DFT results

Formula & Space group & System & Method & Remark & Result \\
\hline
BaMg2AgIn & I4mm & Zn substituting for Ag, 20% Zn & DFT-HSE06 & - & mean density of states in a window of roughly ±0.4 eV centred on E$_F$ 0.527 states/eV per atom \\
stannite Cu$_2$HgGeTe$_4$ & I$\bar{4}$2m & (100) surface, thickness t = 15.3 Å & HSEsol+SOC & - & computed minimum direct band gap 0.541 eV \\
PdCu & R-3m & (11-20) surface, 9.4 Å film & DFT-PBEsol & - & WF 4.70 eV \\
Ga$_2$S$_5$ & C2/m & - & r2SCAN+D3(BJ) & - & mean nearest-neighbour (NN) separation for sulfur 2.293 angstrom \\
pyrite-type lead dioxide & Pa$\bar{3}$ & substitutional Ni on the Pb site, 1 in every 8 substituted & DFT-PBEsol & - & substitution energy E$_{sub}$ 2.02 eV \\
Ni$_2$Co$_3$Ru$_5$ & Amm2 & - & DFT-PBEsol & - & mean bond length at the Co site for 12-fold coordination 2.556 angstrom \\
CaTiIr$_2$Ge & I$\bar{4}$m2 & neutral Ti on the Ca site, 25-atom supercell, elemental reference states & optB88-vdW & doubtful: it includes the strain energy of another functional's geometry & formation energy E$_f$ 1.17 eV \\
geikielite (MgTiO3) & R-3 & (10-11) surface, 4.2 Å film & DFT-HSE06 & - & VBM depth below vacuum 6.33 eV \\
MgYAu$_2$Zn$_2$ & P$\bar{3}$m1 & - & r2SCAN+D3(BJ) & - & formation energy per atom -0.61 eV atom⁻¹ \\
PdIn2 & I4/mcm & neutral Pd vacancy, 24-atom cell, Pd-rich & DFT-PBEsol & - & formation energy E$_f$ 1.64 eV \\
TaMoN & P4/nmm & substitutional Se on the N site, 6.25% Se doping & r2SCAN+SOC & - & mean density of states in a window of roughly ±0.4 eV centred on E$_F$ 0.281 states/eV per atom \\
Ni$_3$In$_2$Se$_2$ & R$\bar{3}$m & substitutional Te on the Se site, 1 in every 8 substituted & r2SCAN+SOC & - & mean density of states in a window of roughly ±0.4 eV centred on E$_F$ 0.481 states/eV per atom \\
Be$_2$Zn$_3$SSe$_4$ & I$\bar{4}$m2 & substitutional Te on the S site, 1 in every 5 substituted & r2SCAN+D3(BJ)-ATM & doubtful: it includes the strain energy of another functional's geometry & substitution energy E$_{sub}$ 1.38 eV \\
Zr4GaAl & P4/mcc & neutral Zr-on-Al antisite, 24-atom cell, from the pure elements & r2SCAN+SOC & - & formation energy E$_f$ 1.75 eV \\
V$_2$IrTe$_6$ & C2/m & (100) surface, thickness t = 9.6 Å & DFT (LDA) & doubtful: it includes the strain energy of another functional's geometry & surface energy σ 0.84 J m⁻² \\
AgZn2TlS4 & I-42m & - & DFT-PBEsol & - & density ρ 5.422 g/cm^3; mean distance to the closest neighbouring atom 2.382 angstrom; unit cell dimension a 5.562 angstrom; c 11.31 angstrom; mean bond length at the Zn site for 4-fold coordination 2.339 angstrom \\
Be$_2$H$_3$BO$_5$ & P1 & - & MS2 & - & computed largest E$_g$ near the Fermi energy 6.044 eV; computed electronic gap between occupied and empty levels 6.044 eV \\
TaNb$_2$Si$_6$ & C222 & (001) surface, thickness t = 13.1 Å & DFT-r2SCAN & - & surface energy σ 2.37 J m⁻² \\
NpOSe & P4/nmm & substitutional P on the Se site, 1 in every 8 substituted & DFT-HSE06 & doubtful: it includes the strain energy of another functional's geometry & substitution energy E$_{sub}$ -1.28 eV \\
Ca4Bi2AsPO12 & Cm & - & MACE-MPA-0+D3(BJ) (machine-learned potential) & - & bulk modulus 72 GPa \\
NaMoF$_6$ & Fm$\bar{3}$m & (001) surface, thickness t = 8.3 Å & optB88-vdW & - & net magnetic moment μ 0.12 μB per atom \\
4H-zinc sulfide & - & substitutional Sb on the Zn site (site 2 of 2), 25% Sb doping & DFT (LDA) & - & computed electronic gap between occupied and empty levels 0.000 eV \\
MgIrGe & P4/nmm & (001) surface, thickness t = 12.3 Å & DFT (LDA) & - & WF 3.60 eV \\
TiW$_3$ & R$\bar{3}$m & (0001) surface, thickness t = 3.7 Å & r2SCAN+rVV10+SOC & - & WF 3.75 eV \\